First-principles data

MgCa2Li4Si2N6 (space group C2/m, monoclinic)
functional: DFT (r2SCAN)
√⟨u²⟩ per Cartesian component for Li at 0 K: 0.080 Å
√⟨u²⟩ per Cartesian component for Ca at 0 K: 0.044 Å
√⟨u²⟩ per Cartesian component for Mg at 0 K: 0.061 Å
√⟨u²⟩ per Cartesian component for Si at 0 K: 0.040 Å
√⟨u²⟩ per Cartesian component for N at 0 K: 0.053 Å

IrAlBiO6 (space group P-31c, trigonal)
functional: DFT (r2SCAN)
√⟨u²⟩ per Cartesian component for Bi at 0 K: 0.032 Å
√⟨u²⟩ per Cartesian component for Al at 0 K: 0.045 Å
√⟨u²⟩ per Cartesian component for Ir at 0 K: 0.026 Å
√⟨u²⟩ per Cartesian component for O at 0 K: 0.055 Å

NiAs-type nickel monotelluride
functional: DFT (r2SCAN)
√⟨u²⟩ per Cartesian component for Ni at 0 K: 0.049 Å
√⟨u²⟩ per Cartesian component for Te at 0 K: 0.036 Å

CuBSeS (space group Cc, monoclinic)
functional: DFT (r2SCAN)
√⟨u²⟩ per Cartesian component for Cu at 0 K: 0.048 Å
√⟨u²⟩ per Cartesian component for B at 0 K: 0.058 Å
√⟨u²⟩ per Cartesian component for Se at 0 K: 0.037 Å
√⟨u²⟩ per Cartesian component for S at 0 K: 0.045 Å

Ta6Zn7 (space group R-3m)
functional: DFT (r2SCAN)
√⟨u²⟩ per Cartesian component for Ta at 0 K: 0.028 Å
√⟨u²⟩ per Cartesian component for Zn at 0 K: 0.039 Å

La3MgAlSe7 (space group P63)
functional: r2SCAN+rVV10
√⟨u²⟩ per Cartesian component for La at 0 K: 0.038 Å
√⟨u²⟩ per Cartesian component for Mg at 0 K: 0.058 Å
√⟨u²⟩ per Cartesian component for Al at 0 K: 0.052 Å
√⟨u²⟩ per Cartesian component for Se at 0 K: 0.043 Å

AlScBa2Se5 (space group Cmc21, orthorhombic)
functional: r2SCAN+rVV10
√⟨u²⟩ per Cartesian component for Ba at 0 K: 0.040 Å
√⟨u²⟩ per Cartesian component for Sc at 0 K: 0.048 Å
√⟨u²⟩ per Cartesian component for Al at 0 K: 0.053 Å
√⟨u²⟩ per Cartesian component for Se at 0 K: 0.044 Å

TiRhBiO6 (space group P312, trigonal)
functional: DFT (r2SCAN)
√⟨u²⟩ per Cartesian component for Bi at 0 K: 0.029 Å
√⟨u²⟩ per Cartesian component for Rh at 0 K: 0.031 Å
√⟨u²⟩ per Cartesian component for Ti at 0 K: 0.044 Å
√⟨u²⟩ per Cartesian component for O at 0 K: 0.056 Å

Au3K3As2 (space group R-3m, rhombohedral)
functional: r2SCAN+rVV10
√⟨u²⟩ per Cartesian component for K at 0 K: 0.068 Å
√⟨u²⟩ per Cartesian component for Au at 0 K: 0.041 Å
√⟨u²⟩ per Cartesian component for As at 0 K: 0.046 Å

WZn2O4 (space group C2/c, monoclinic)
functional: r2SCAN+U
√⟨u²⟩ per Cartesian component for Zn at 0 K: 0.050 Å
√⟨u²⟩ per Cartesian component for W at 0 K: 0.028 Å
√⟨u²⟩ per Cartesian component for O at 0 K: 0.057 Å

IrAuS2 (space group R-3m, rhombohedral)
functional: DFT (r2SCAN)
√⟨u²⟩ per Cartesian component for Au at 0 K: 0.039 Å
√⟨u²⟩ per Cartesian component for Ir at 0 K: 0.026 Å
√⟨u²⟩ per Cartesian component for S at 0 K: 0.041 Å

MgScInS4 (space group Imma)
functional: DFT (r2SCAN)
√⟨u²⟩ per Cartesian component for Mg at 0 K: 0.061 Å
√⟨u²⟩ per Cartesian component for Sc at 0 K: 0.049 Å
√⟨u²⟩ per Cartesian component for In at 0 K: 0.039 Å
√⟨u²⟩ per Cartesian component for S at 0 K: 0.052 Å

orthorhombic chromium monoboride
functional: DFT (r2SCAN)
√⟨u²⟩ per Cartesian component for Cr at 0 K: 0.035 Å
√⟨u²⟩ per Cartesian component for B at 0 K: 0.052 Å

AlSr3P3 (space group Cmce, orthorhombic)
functional: r2SCAN+rVV10
√⟨u²⟩ per Cartesian component for Sr at 0 K: 0.045 Å
√⟨u²⟩ per Cartesian component for Al at 0 K: 0.051 Å
√⟨u²⟩ per Cartesian component for P at 0 K: 0.054 Å

scheelite-type calcium selenate
functional: DFT (r2SCAN)
√⟨u²⟩ per Cartesian component for Ca at 0 K: 0.049 Å
√⟨u²⟩ per Cartesian component for Se at 0 K: 0.035 Å
√⟨u²⟩ per Cartesian component for O at 0 K: 0.059 Å

Cr3B7O13Cl (space group F-43c)
functional: r2SCAN+U
√⟨u²⟩ per Cartesian component for Cr at 0 K: 0.046 Å
√⟨u²⟩ per Cartesian component for B at 0 K: 0.050 Å
√⟨u²⟩ per Cartesian component for O at 0 K: 0.048 Å
√⟨u²⟩ per Cartesian component for Cl at 0 K: 0.069 Å